DFT results

## Hg2As3P [Pc]
r2SCAN results
magnetization M: 0.00 Bohr magnetons per atom

## BiRuTa [#216]
r2SCAN+rVV10 results
magnetization M: 0.00 Bohr magnetons per atom

## VNaO<sub>3</sub> [#9]
r2SCAN+rVV10 results
magnetization M: 0.00 Bohr magnetons per atom

## Mo3Si4As4Se2S6 [Cm]
r2SCAN results
magnetization M: 0.00 Bohr magnetons per atom

## CaPr3Ni4 [P-6m2]
r2SCAN results
remark: 4f moments left out; the magnetic order is undecided
magnetization M: 0.00 Bohr magnetons per atom

## Y2Pd2O7 [Fd-3m]
r2SCAN results
magnetization M: 0.00 Bohr magnetons per atom

## Al<sub>2</sub>HgSi<sub>3</sub>As<sub>4</sub> [#5]
r2SCAN+rVV10 results
magnetization M: 0.00 Bohr magnetons per atom

## Hf<sub>4</sub>N<sub>3</sub> [#217]
r2SCAN results
magnetization M: 0.03 Bohr magnetons per atom

## Cs3NaAl4O8 [P-1]
r2SCAN results
magnetization M: 0.00 Bohr magnetons per atom

## PtPHSe [#7]
r2SCAN results
magnetization M: 0.00 Bohr magnetons per atom

## Bi<sub>3</sub>MnBaLi [#129]
r2SCAN+rVV10 results
magnetization M: 0.00 Bohr magnetons per atom

## In<sub>18</sub>O<sub>19</sub> [#44]
r2SCANh results
magnetization M: 0.00 Bohr magnetons per atom

## Sb<sub>2</sub>Se<sub>3</sub> [#11]
r2SCAN+rVV10 results
magnetization M: 0.00 Bohr magnetons per atom

## Sc<sub>7</sub>Ag<sub>3</sub>O<sub>12</sub> [#162]
r2SCAN+rVV10 results
magnetization M: 0.00 Bohr magnetons per atom

## Sn<sub>2</sub>ThO<sub>6</sub> [#12]
HSE06 results
magnetization M: 0.00 Bohr magnetons per atom

## FeK<sub>2</sub>O<sub>4</sub> [#62]
HSE06 results
remark: the magnetic order is undecided
magnetization M: 0.00 Bohr magnetons per atom

## VMgO<sub>3</sub> [#62]
r2SCAN+U results
magnetization M: 0.00 Bohr magnetons per atom

## MnTe<sub>2</sub>O<sub>5</sub> [#133]
r2SCAN+U results
magnetization M: 0.00 Bohr magnetons per atom

## Hf<sub>4</sub>Rb<sub>3</sub>CsGe<sub>3</sub>O<sub>16</sub> [#1]
r2SCANh results
magnetization M: 0.00 Bohr magnetons per atom

## AcSbTe [#129]
r2SCAN+rVV10 results
magnetization M: 0.00 Bohr magnetons per atom

## Sr<sub>2</sub>LiGe<sub>6</sub> [#38]
r2SCAN results
magnetization M: 0.00 Bohr magnetons per atom

## Bi<sub>8</sub>Ba<sub>7</sub>O<sub>24</sub> [#155]
r2SCAN results
magnetization M: 0.00 Bohr magnetons per atom

## Cr<sub>3</sub>Fe<sub>2</sub>Ag<sub>4</sub>Na<sub>3</sub>O<sub>16</sub> [#8]
r2SCAN+U results
magnetization M: 0.04 Bohr magnetons per atom

## Ge<sub>5</sub>Sb<sub>2</sub>Te<sub>8</sub> [#164]
r2SCAN+rVV10 results
magnetization M: 0.00 Bohr magnetons per atom

## Au<sub>2</sub>Bi<sub>4</sub>O<sub>9</sub> [#114]
r2SCAN results
magnetization M: 0.00 Bohr magnetons per atom

## C<sub>20</sub>H<sub>56</sub>Br [#6]
r2SCAN+rVV10 results
magnetization M: 0.00 Bohr magnetons per atom

## SnIn<sub>2</sub> [#164]
r2SCAN+rVV10 results
magnetization M: 0.00 Bohr magnetons per atom

## Ag2PtO2 [Immm]
HSE06+D3 results
magnetization M: 0.00 Bohr magnetons per atom

## AgLa<sub>3</sub> [#221]
r2SCAN+rVV10 results
magnetization M: 0.00 Bohr magnetons per atom

## PuB<sub>2</sub> [#191]
r2SCAN results
magnetization M: 0.00 Bohr magnetons per atom

## HfCuTlTe<sub>3</sub> [#62]
r2SCAN+rVV10 results
magnetization M: 0.00 Bohr magnetons per atom

## MgLi<sub>2</sub>Se<sub>2</sub> [#160]
r2SCAN+rVV10 results
magnetization M: 0.00 Bohr magnetons per atom